Compound; System; Functional; Bond length from Au to the ligand's sulfuryl O [Å]; Bond length from Au to water [Å]
aqueous-phase [Au(HSO4)(H2O)]; "linear, singlet, ligand bound by 1 sulfuryl O, protonated at sulfuryl O; ligand, in any protonation state: sulfate"; B3LYP-D4/C-PCM with no outer waters; 2.048; 2.074